Simulation summary

At the VASP (PBEsol) level, H dissolved in Pd with a vacancy fraction of 1000 ppm at T = 25 °C shows a migration energy E_m of 0.318 eV, a trap binding energy of 0.182 eV, a log10 of the apparent Sieverts' law constant in mol/(m³ Pa^0.5) of 5.92 and a log10 of the permeability P in mol m^-1 s^-1 Pa^-0.5 of -6.898. At the DFT code (LDA) level, dissolved hydrogen in copper containing 500 parts per million scandium at 280 °C shows a migration energy E_m of 0.406 eV, a trap binding energy of 0.0865 eV and a log₁₀[D_app/(m² s⁻¹)] of -9.983. At the DFT code (LDA) level, dissolved hydrogen in rhodium containing 100 parts per million iridium at 150 °C shows a migration energy E_m of 0.557 eV, a trap binding energy of -0.00795 eV, a log₁₀[D_app/(m² s⁻¹)] of -12.96 and a log10 of the permeability P in mol m^-1 s^-1 Pa^-0.5 of -12.83. At the VASP (PBEsol) level, deuterium in palladium containing 15000 ppm yttrium at 100 °C shows a migration energy E_m of 0.292 eV, a trap binding energy of 0.0385 eV, a log10 of the apparent Sieverts' law constant in mol/(m³ Pa^0.5) of 3.57 and a log10 of the permeability P in mol m^-1 s^-1 Pa^-0.5 of -7.109. At the GGA-PBE level, H dissolved in W with a vacancy fraction of 8 ppm at T = 475 °C shows a migration energy E_m of 0.159 eV and a trap binding energy of 1.29 eV. At the VASP (PBEsol) level, dissolved hydrogen in molybdenum containing 10 parts per million titanium at 250 °C shows a migration energy E_m of 0.112 eV, a trap binding energy of 0.204 eV and a log₁₀[D_app/(m² s⁻¹)] of -8.156. According to GGA-PBE, H in Cu with 50 ppm Ti at 141 °C and −1.5 GPa (remark: positive pressure is hydrostatic tension) has a migration energy E_m of 0.369 eV and a trap binding energy of 0.175 eV. At the GGA-PBE level, deuterium in iridium containing 220 ppm ruthenium at 530 °C shows a migration energy E_m of 0.414 eV and a trap binding energy of 0.0864 eV. At the GGA-PBE level, dissolved hydrogen in copper containing 2000 parts per million yttrium at 300 °C shows a migration energy E_m of 0.355 eV and a trap binding energy of 0.215 eV. At the VASP (PBEsol) level, H in W with 20 ppm Zr at 265 °C shows a migration energy E_m of 0.151 eV, a trap binding energy of 0.242 eV and a log₁₀[D_app/(m² s⁻¹)] of -8.474. At the GGA-PBE level, H in Rh with 1000 ppm Ti at 145 °C and +1.5 GPa (remark: positive pressure is hydrostatic tension) shows a migration energy E_m of 0.468 eV and a trap binding energy of 0.0320 eV.